DFT results

r2SCAN+rVV10 run on (100)-oriented Ni₂InSn₂ surface in Pmmn, 4.4 Å thick finished: E_vac − E_F = 4.50 eV
r2SCAN run on (010)-oriented InAl₄P₂As₃ surface in Cm, 8.0 Å thick finished: calculated smallest direct gap = 1.808 eV